First-principles data

When the gas-phase reaction HfCp(NMe2)3 + NH3 → Hf(NH2)(NMe2)3 + CpH is calculated with ωB97M-V//PBE0-D3(BJ) (remark: not checked against measurements; the barrier from the reactants' complex may be much higher), the single-step enthalpy barrier at 298 K from separated reactants is 128.9 kJ/mol, the Δ‡G (one step, 298 K, 1 bar, from separated reactants) is 173 kJ/mol, the Δ‡G (one step, 500 K, 1 bar, from separated reactants) is 204 kJ/mol and the Δ‡G (one step, 700 K, 1 bar, from separated reactants) is 235 kJ/mol.

When the gas-phase reaction CH3CH2OH → C2H4 + H2O is calculated with r2SCAN-D4//PBE0-D3(BJ) (remark: the same calculation in ωB97M-V missed its lab check on main-group barriers), the activation enthalpy of an individual reaction step at 298 K is 252.1 kJ/mol.

When the gas-phase reaction Ti(NMe2)4 + H2S → Ti(NMe2)3(SH) + HNMe2 is calculated with ωB97M(2)//PBE0-D3(BJ) (remark: not checked against measurements; the barrier from the reactants' complex may be much higher), the single-step enthalpy barrier at 298 K from separated reactants is 2.0 kJ/mol.

We ran PBE0-D3(BJ)//ωB97X-D3(BJ) on the gas-phase formation of PtH(CH3)(CO)2 and BH2CH3 from Pt(CH3)2(CO)2 and BH3 via ligand exchange (remark: not checked against measurements) and found that its ΔH‡(298 K) relative to separated reactants on the singlet surface is -6.9 kJ/mol.

When the gas-phase reaction TiCp2Et2 → TiCp2HEt + C2H4 is calculated with ωB97M(2)//PBE0-D3(BJ) (remark: not checked against measurements), the single-step barrier height in enthalpy at 298 K is 127.8 kJ/mol.

We ran r2SCAN-D4//PBE0-D3(BJ) on the gas-phase reaction PH2(SMe) → PH + MeSH (remark: not checked against measurements; the saddle lies below the separated products; the products need a change of spin) and found that its single-step barrier height in enthalpy at 298 K is 210.8 kJ/mol.

When the gas-phase reaction Al(CH3CH(CH3)O)(CH3)2 + Si(OH)(NH2)3 → Al(CH3CH(CH3)O)(OSi(NH2)3)(CH3) + CH4 (second reactant: a molecular model of a silanol on nitride; surface modeled: silicon nitride) is calculated with PW6B95-D3(BJ)//ωB97X-D3(BJ) (remark: not checked against measurements), the ΔH‡(298 K) relative to separated reactants on the singlet surface is -31.0 kJ/mol.

When the gas-phase reaction HfCp2Cl2 + SiH3NHSiH3 → Hf(N(SiH3)2)CpCl2 + CpH (second reactant: a molecular model of an imide bridge; surface modeled: silicon nitride) is calculated with ωB97M-V//ωB97X-D3(BJ) (remark: not checked against measurements), the ΔH‡(298 K) relative to separated reactants on the singlet surface is 122.1 kJ/mol.

When the gas-phase formation of AlH(CH3)Cl and CH4 from AlH(CH3)2 and HCl by protonolysis is calculated with PBE0-D3(BJ)//ωB97X-D3(BJ) (remark: the same calculation in ωB97M-V missed its lab check on activation energies), the ΔH‡(298 K) relative to separated reactants on the singlet surface is -15.4 kJ/mol.

We ran ωB97M-V//PBE0-D3(BJ) on the gas-phase reaction AlH2(OEt) → AlH2(OH) + C2H4 (remark: not checked against measurements) and found that its single-step barrier height in enthalpy at 298 K is 266.0 kJ/mol, its ΔG^‡ for one step at 298 K, 1 bar is 266 kJ/mol, its ΔG^‡ for one step at 500 K, 1 bar is 266 kJ/mol and its ΔG^‡ for one step at 700 K, 1 bar is 266 kJ/mol.

When the gas-phase reaction SeH(NEt2) → Se + HNEt2 is calculated with PBE0-D3(BJ) (remark: not checked against measurements; the products need a change of spin), the single-step barrier height in enthalpy at 298 K is 130.9 kJ/mol and the ΔS‡ (298 K, 1 bar), one step is 0 J/(mol K).

When the gas-phase addition MoO2Br2 + HCl → MoO(OH)Br2Cl is calculated with r2SCAN-D4//ωB97X-D3(BJ) (remark: not checked against measurements; part of the path wasn't followed, so the barrier may be higher), the ΔH‡(298 K) relative to separated reactants on the singlet surface is 44.1 kJ/mol.

When the gas-phase reaction Sr(NEtMe)2 → SrH(NEtMe) + MeN=CHMe is calculated with ωB97M-V//PBE0-D3(BJ) (remark: not checked against measurements; the saddle lies below the separated products), the single-step barrier height in enthalpy at 298 K is 82.3 kJ/mol, the ΔG^‡ for one step at 298 K, 1 bar is 79 kJ/mol, the ΔG^‡ for one step at 500 K, 1 bar is 77 kJ/mol and the ΔG^‡ for one step at 700 K, 1 bar is 75 kJ/mol.

We ran PBE0-D3(BJ) on the gas-phase reaction GeH3Ph → GeH2 + C6H6 (remark: not checked against measurements) and found that its single-step barrier height in enthalpy at 298 K is 224.8 kJ/mol and its ΔS‡ (298 K, 1 bar), one step is -6 J/(mol K).

When the gas-phase reaction BEt3 + HF → BEt2F + C2H6 is calculated with ωB97M-V//PBE0-D3(BJ) (remark: not checked against measurements; the barrier from the reactants' complex may be much higher), the single-step enthalpy barrier at 298 K from separated reactants is 73.1 kJ/mol, the Δ‡G (one step, 298 K, 1 bar, from separated reactants) is 116 kJ/mol, the Δ‡G (one step, 500 K, 1 bar, from separated reactants) is 144 kJ/mol and the Δ‡G (one step, 700 K, 1 bar, from separated reactants) is 173 kJ/mol.

We ran ωB97M-V//ωB97X-D3(BJ) on the gas-phase oxidative addition Rh(C2H4)2(acac) + HCl → RhH(C2H4)2(acac)Cl (acac: acetylacetonate) (remark: this method missed its lab check on activation energies) and found that its ΔH‡(298 K) relative to separated reactants on the singlet surface is 62.9 kJ/mol.